First-principles data

Within LAK on r2SCAN geometries, an O atom (bonded to 1 Ga and 2 Zn at 1.79 to 1.95 Å) in a-GaZnO (Ga:Zn = 1:1) (undefected host, quenched structure no. 7) (remark: such values missed their lab check; a learned potential made the glass; the sign means little, as η is near 1) is found to have a ¹⁷O quadrupolar coupling constant C_Q of -3.94 MHz.
Within r2SCAN with semicore states, an O atom (bonded to 1 In and 2 Ga at 1.85 to 2.19 Å) in amorphous In-Ga oxide (In:Ga = 1:1) (defect-free, quenched sample 5) (remark: such values missed their lab check; a learned potential made the glass) is found to have a ¹⁷O quadrupolar coupling constant C_Q of 5.40 MHz.
Within LAK on r2SCAN geometries, an O atom (bonded to 1 In, 1 Ga and 1 Zn; 3.86 Å from the defect) at an O vacancy (charge +2; the missing O was bonded to 3 Ga; nearest metals Ga at 1.7 Å, Ga at 2.3 Å, Ga at 2.3 Å, Ga at 3.4 Å and Ga at 3.6 Å) in In-Ga-Zn oxide (amorphous, 1:4:1 metal atomic ratio) (remark: such values missed their lab check; a learned potential made the glass) is found to have a ¹⁷O quadrupolar coupling constant C_Q of 4.90 MHz.
Within HSE06 on r2SCAN geometries, an O atom (bonded to 2 In and 1 Ga; 3.36 Å from the defect) at an O vacancy (charge +2; the missing O was bonded to 2 Ga; nearest metals Ga at 2.2 Å, Ga at 2.7 Å, Ga at 2.9 Å, In at 3.4 Å and In at 3.5 Å) in a-InGaO (In:Ga = 1:2) (remark: such values missed their lab check; a learned potential made the glass) is found to have a ¹⁷O quadrupolar coupling constant C_Q of 5.49 MHz.
An O atom (bonded to 2 In and 2 Zn; 3.45 Å from the defect) at an O vacancy (charge +2; the missing O was bonded to 4 In; nearest metals In at 2.3 Å, In at 2.5 Å, In at 2.7 Å, In at 2.8 Å and Zn at 3.1 Å) in a-InZnO (In:Zn = 1:1) was studied in r²SCAN (remark: such values missed their lab check; a learned potential made the glass; includes a lasting rearrangement of the glass), where its ¹⁷O quadrupolar coupling constant C_Q equals 2.04 MHz and its ηQ equals 0.76.
Within HSE06 on r2SCAN geometries, an O atom (bonded to 2 In and 1 Ga; 2.78 Å from the defect) at an O vacancy holding two H (charge +2; as one H on metal and a hydroxyl; the missing O was bonded to 2 In and 2 Ga; nearest metals Ga at 1.7 Å, In at 2.3 Å, In at 2.4 Å, Ga at 2.6 Å and In at 3.5 Å) in amorphous In-Ga-Zn oxide (In:Ga:Zn = 3:2:1) (remark: such values missed their lab check; a learned potential made the glass) is found to have a ¹⁷O quadrupolar coupling constant C_Q of 6.34 MHz.
An O atom (bonded to 1 In and 3 Zn; 3.17 Å from the defect) at interstitial H (charge -1; as a hydroxyl; nearest metals Zn at 2.2 Å, Zn at 2.5 Å, Zn at 2.6 Å, In at 2.8 Å and In at 2.9 Å) in amorphous In-Zn oxide (In:Zn = 1:2) was studied in HSE06 on r2SCAN geometries (remark: such values missed their lab check; a learned potential made the glass; it may ionize in a larger cell; metals trap two of the electrons, and in HSE06 such forms are almost never as stable as charge +1), where its ¹⁷O quadrupolar coupling constant C_Q equals 3.86 MHz.
Within r²SCAN, an O atom (bonded to 3 Ga; 2.76 Å from the defect) at an O vacancy (charge 0; the missing O was bonded to 3 Ga; nearest metals Ga at 1.5 Å, Ga at 2.0 Å, Ga at 2.1 Å, In at 3.5 Å and Ga at 3.7 Å) in a-InGaO (In:Ga = 1:5) (remark: such values missed their lab check; a learned potential made the glass) is found to have a ¹⁷O quadrupolar coupling constant C_Q of 4.85 MHz and a ηQ of 0.49.
An O atom (bonded to 3 In and 1 Zn at 2.04 to 2.26 Å) in In-Ga-Zn oxide (amorphous, 2:1:3 metal atomic ratio) (undefected host, quenched structure no. 7) was studied in LAK on r2SCAN geometries (remark: such values missed their lab check; a learned potential made the glass), where its ¹⁷O quadrupolar coupling constant C_Q equals 3.23 MHz.
An O atom (of a hydroxyl; neighbours In at 2.13 Å (which has 5 O), Zn at 2.25 Å (4 O), In at 2.28 Å (6 O); H at 1.018 Å; 1.02 Å from the defect) at interstitial H (charge +1; as a hydroxyl; nearest metals In at 2.5 Å, In at 2.6 Å, Zn at 2.7 Å, In at 2.8 Å and Zn at 2.9 Å) in amorphous In-Zn oxide (In:Zn = 2:1) was studied in r²SCAN (remark: such values missed their lab check; a learned potential made the glass; the sign means little, as η is near 1), where its ¹⁷O quadrupolar coupling constant C_Q equals 3.45 MHz and its ηQ equals 0.80.
Within LAK on r2SCAN geometries, an O atom (bonded to 2 Ga and 1 Zn; 3.11 Å from the defect) at interstitial H (charge -1; as a hydroxyl; nearest metals Ga at 2.5 Å, Ga at 2.7 Å, Ga at 3.1 Å, Ga at 3.3 Å and Ga at 3.3 Å) in amorphous Ga-Zn oxide (Ga:Zn = 2:1) (remark: such values missed their lab check; a learned potential made the glass; metals trap two of the electrons; includes a lasting rearrangement of the glass) is found to have a ¹⁷O quadrupolar coupling constant C_Q of 3.97 MHz.
Within r2SCAN with semicore states, an O atom (bonded to 3 Ga at 1.85 to 2.02 Å) in amorphous Ga-Zn oxide (Ga:Zn = 5:1) (defect-free, quenched sample 7) (remark: such values missed their lab check; a learned potential made the glass) is found to have a ¹⁷O quadrupolar coupling constant C_Q of 6.64 MHz.
An O atom (bonded to 2 Ga and 1 Zn; 3.55 Å from the defect) at an O vacancy with one H 2.5 Å away (charge -1; as H on metal; the missing O was bonded to 1 In and 2 Zn; the metals nearest to the vacant site are Zn at 1.2 Å, In at 1.9 Å, Zn at 2.8 Å, Ga at 3.1 Å and Ga at 3.4 Å) in low-density a-InGaZnO4 (ρ = 5.24 g/cm³) was studied in r²SCAN (remark: such values missed their lab check; a learned potential made the glass; metals trap two of the electrons, and in HSE06 such forms are almost never as stable as charge +1), where its ¹⁷O quadrupolar coupling constant C_Q equals 5.84 MHz and its ηQ equals 0.35.
Within LAK on r2SCAN geometries, an O atom (bonded to 4 Zn; 3.58 Å from the defect) at interstitial H (charge -1; as a hydroxyl; nearest metals Zn at 2.4 Å, Zn at 2.5 Å, Zn at 2.5 Å, Zn at 2.8 Å and Zn at 3.1 Å) in amorphous Ga-Zn oxide (Ga:Zn = 1:5) (remark: such values missed their lab check; a learned potential made the glass; it may ionize in a larger cell; metals trap two of the electrons, and in HSE06 such forms are almost never as stable as charge +1) is found to have a ¹⁷O quadrupolar coupling constant C_Q of 2.10 MHz.
Within r²SCAN, an O atom (bonded to 1 In, 1 Ga and 2 Zn; 3.75 Å from the defect) at an O vacancy (charge 0; the missing O was bonded to 2 In and 1 Zn; nearest metals In at 1.7 Å, In at 1.9 Å, Zn at 2.0 Å, Zn at 2.9 Å and Ga at 3.6 Å) in In-Ga-Zn oxide (amorphous, 2:1:2 metal atomic ratio) (remark: such values missed their lab check; a learned potential made the glass) is found to have a ¹⁷O quadrupolar coupling constant C_Q of -1.31 MHz and a ηQ of 0.49.
Within r²SCAN, an O atom (bonded to 3 Ga; 2.86 Å from the defect) at an O vacancy holding one H (charge +1; as H on metal; the missing O was bonded to 3 Ga; nearest metals Ga at 1.6 Å, Ga at 2.8 Å, Ga at 3.0 Å, Ga at 3.1 Å and Ga at 3.3 Å) in amorphous Ga2O3 (remark: such values missed their lab check; a learned potential made the glass) is found to have a ¹⁷O quadrupolar coupling constant C_Q of 4.73 MHz and a ηQ of 0.18.
An O atom (bonded to 4 In; 2.78 Å from the defect) at an O vacancy (charge +2; the missing O was bonded to 4 In; nearest metals In at 2.1 Å, In at 2.3 Å, In at 2.6 Å, In at 2.7 Å and In at 3.3 Å) in amorphous In2O3 was studied in HSE06 on r2SCAN geometries (remark: such values missed their lab check; a learned potential made the glass), where its ¹⁷O quadrupolar coupling constant C_Q equals 3.27 MHz.
Within LAK on r2SCAN geometries, an O atom (bonded to 3 Ga at 1.91 to 1.96 Å) in In-Ga-Zn oxide (amorphous, 2:3:1 metal atomic ratio) (undefected host, quenched structure no. 4) (remark: such values missed their lab check; a learned potential made the glass; the sign means little, as η is near 1) is found to have a ¹⁷O quadrupolar coupling constant C_Q of 3.95 MHz.
An O atom (bonded to 3 In and 1 Ga; 3.03 Å from the defect) at an O vacancy (charge +2; the missing O was bonded to 2 In and 1 Ga; nearest metals Ga at 2.1 Å, In at 2.5 Å, In at 2.7 Å, In at 3.1 Å and In at 3.2 Å) in a-InGaO (In:Ga = 3:1) was studied in r²SCAN (remark: such values missed their lab check; a learned potential made the glass), where its ¹⁷O quadrupolar coupling constant C_Q equals 2.12 MHz and its ηQ equals 0.63.
An O atom (bonded to 2 In and 1 Ga at 1.91 to 2.14 Å) in a-InGaO (In:Ga = 2:1) (undefected host, quenched structure no. 7) was studied in r2SCAN with semicore states (remark: such values missed their lab check; a learned potential made the glass), where its ¹⁷O quadrupolar coupling constant C_Q equals 4.86 MHz.
Within HSE06 on r2SCAN geometries, an O atom (neighbours Zn at 1.95 Å (which has 4 O), In at 2.11 Å (5 O), In at 2.15 Å (5 O); 2.57 Å from the defect) at interstitial H (charge -1; as H on metal; nearest metals In at 1.8 Å, In at 2.3 Å, In at 2.7 Å, In at 3.0 Å and Ga at 3.2 Å) in In-Ga-Zn oxide (amorphous, 3:1:1 metal atomic ratio) (remark: such values missed their lab check; a learned potential made the glass; usually not the lowest form at this charge) is found to have a ¹⁷O quadrupolar coupling constant C_Q of 4.50 MHz and a ηQ of 0.85.
Within r²SCAN, an O atom (bonded to 1 Ga and 3 Zn; 3.57 Å from the defect) at an O vacancy with one H 3.6 Å away (charge -1; as H on metal; the missing O was bonded to 4 Zn; the metals nearest to the vacant site are Zn at 1.6 Å, In at 1.6 Å, Zn at 1.9 Å, Zn at 3.3 Å and Zn at 3.5 Å) in In-Ga-Zn oxide (amorphous, 1:3:6 metal atomic ratio) (remark: such values missed their lab check; a learned potential made the glass; metals trap two of the electrons, and in HSE06 such forms are almost never as stable as charge +1) is found to have a ¹⁷O quadrupolar coupling constant C_Q of 1.85 MHz and a ηQ of 0.53.
An O atom (bonded to 2 Ga and 1 Zn; 2.82 Å from the defect) at an O vacancy with one H 2.8 Å away (charge -1; as H on metal; the missing O was bonded to 3 Ga; the metals nearest to the vacant site are Ga at 1.5 Å, Ga at 1.6 Å, Ga at 2.5 Å, Zn at 3.3 Å and Zn at 3.7 Å) in a-GaZnO (Ga:Zn = 1:2) was studied in r²SCAN (remark: such values missed their lab check; a learned potential made the glass; metals trap two of the electrons, and in HSE06 such forms are almost never as stable as charge +1), where its ¹⁷O quadrupolar coupling constant C_Q equals 5.34 MHz and its ηQ equals 0.56.
An O atom (bonded to 1 In, 2 Ga and 1 Zn; 2.75 Å from the defect) at an O vacancy (charge 0; the missing O was bonded to 1 In and 2 Ga; nearest metals Ga at 1.4 Å, Ga at 1.5 Å, In at 3.3 Å, In at 3.4 Å and Ga at 3.5 Å) in In-Ga-Zn oxide (amorphous, 1:2:1 metal atomic ratio) was studied in r²SCAN (remark: such values missed their lab check; a learned potential made the glass; includes a lasting rearrangement of the glass), where its ¹⁷O quadrupolar coupling constant C_Q equals 3.11 MHz and its ηQ equals 0.62.
An O atom (bonded to 2 In and 2 Zn; to 1 In and 3 Zn without the defect; 2.58 Å from the defect) at an O vacancy holding one H (charge +1; as H on metal; the missing O was bonded to 1 In and 2 Zn; nearest metals Zn at 1.9 Å, Zn at 2.0 Å, In at 2.3 Å, Zn at 2.8 Å and Zn at 3.1 Å) in In-Ga-Zn oxide (amorphous, 5:1:6 metal atomic ratio) was studied in LAK on r2SCAN geometries (remark: such values missed their lab check; a learned potential made the glass; includes a lasting rearrangement of the glass), where its ¹⁷O quadrupolar coupling constant C_Q equals -1.41 MHz.
An O atom (bonded to 4 Zn; 3.08 Å from the defect) at an O vacancy (charge 0; the missing O was bonded to 1 In and 3 Zn; nearest metals Zn at 1.7 Å, In at 1.8 Å, Zn at 2.1 Å, Zn at 2.2 Å and Zn at 3.2 Å) in a-InZnO (In:Zn = 1:5) was studied in r²SCAN (remark: such values missed their lab check; a learned potential made the glass; includes a lasting rearrangement of the glass), where its ¹⁷O quadrupolar coupling constant C_Q equals -2.32 MHz and its ηQ equals 0.53.